gas-phase ion-pair formation e⁻ + Zr(MeCp)2 → Zr(MeCp)⁺ + MeCp⁻ + e⁻ by ωB97M-V//ωB97X-D3(BJ) (remark: not checked against measurements) → thermodynamic threshold energy at 0 K 8.52 eV
a-InGaZnO (In:Ga:Zn = 4:2:3), O atom (bonded to 2 Ga and 1 Zn; 2.55 Å from the defect) at an O vacancy holding one H (charge +1; as H on metal; the missing O was bonded to 2 In and 1 Ga; nearest metals Ga at 1.7 Å, In at 2.2 Å, In at 2.3 Å, Zn at 2.7 Å and Zn at 3.5 Å) by r²SCAN (remark: not checked against measurements; a learned potential made the glass; without the cell's charged background, about 0.2 eV higher per unit of positive charge; with the core hole its sign may differ) → O 1s binding energy shift in the initial-state approximation, relative to the O mean in the pristine film -0.01 eV, O 1s BE shift (initial state only, same atom, defective minus pristine) 0.14 eV
B_Al–Sc_Al complex at a (21-30)-oriented 180° domain wall in wurtzite-phase AlN, kinked IDB*, kink spacing 2½ cells, migrating by kink motion, charge state 0, defect at fractional coordinates (0.333, 0.667, 0) and (-0.333, 0.333, -0.5) of the nonpolar parent cell, one defect per 82 Å² of wall by r2SCAN+rVV10 (remark: not checked against measurements) → overall barrier to wall passage through the defect, lower-barrier direction 1.185 eV, maximum cumulative energy rise as the domain wall passes the defect, harder direction 1.337 eV, barrier to domain-wall motion in the defect-free reference, same wall area 1.025 eV
amorphous In-Ga-Zn oxide (In:Ga:Zn = 1:4:1), In atom (bonded to 5 O; 3.33 Å from the defect) at interstitial H (charge -1; as H on metal; nearest metals Ga at 1.6 Å, Zn at 2.5 Å, Ga at 2.7 Å, In at 2.9 Å and In at 3.3 Å) by LAK on r2SCAN geometries (remark: such values missed their lab check, which had only other elements; a learned potential made the glass; usually not the lowest form at this charge) → ¹¹⁵In NMR quadrupolar coupling parameter C_Q 208 MHz
3 ML film of WSe2 with layer sequence (AbA)(BcB)(CaC), stacking sequence read from the bottom up, capital letters denote anions by LDA (remark: not checked against measurements) → Δz between the facing atomic planes of layers 1 and 2 (bottom layer = 1) 3.080 Å, Δz between the facing atomic planes of layers 2 and 3 (bottom layer = 1) 3.081 Å
β-Si3N4(0001) with 6.0 F and 6.0 NH per nm², surface F atom (bonded to Si; level with the surface's top heavy atom; one of 9 alike) by r2SCAN ΔSCF on r2SCAN+rVV10 geometries (remark: its lab check passed, but had no case like this) → binding energy E_b of the fluorine 1s level with respect to the vacuum level on a scale anchored to one measured peak 691.83 eV
Os2Al3 [I4/mmm], Al on Os's site by r2SCAN + dilute-defect thermodynamics with r2SCAN vibrations (remark: not checked against measurements; uses lower magnetic states in which it wasn't relaxed) → log10 of the equilibrium defect site fraction (per lattice site) at 400 °C, on-stoichiometry -10.9, log10 of the equilibrium defect concentration per lattice site at 400 °C with 0.2 at.% excess Al -2.7, log10 of the equilibrium defect concentration per lattice site at 400 °C with 0.2 at.% excess Os -19.0
amorphous In-Ga-Zn oxide (In:Ga:Zn = 2:1:2), In atom (neighbours O at 2.09, 2.12, 2.19, 2.24, 2.35 and 2.49 Å; nearest metal Zn at 2.97 Å; 4.72 Å from the defect) at an O vacancy (charge +1; the missing O was bonded to 1 In and 2 Ga; nearest metals Ga at 1.6 Å, Ga at 2.0 Å, In at 2.5 Å, Zn at 3.4 Å and Zn at 3.5 Å) by LAK on r2SCAN geometries (remark: not checked against measurements; a learned potential made the glass; the structure isn't a minimum in HSE06; it may ionize in a larger cell; the isotropic part lacks core polarization; this form is never the stable one in HSE06) → Fermi contact term for ¹¹⁵In 36.8 MHz, ¹¹⁵In hyperfine coupling tensor principal component (smallest in magnitude) 35.9 MHz, ¹¹⁵In A-tensor principal value (middle by absolute value) 36.1 MHz, largest-magnitude principal value of the ¹¹⁵In hyperfine tensor 38.5 MHz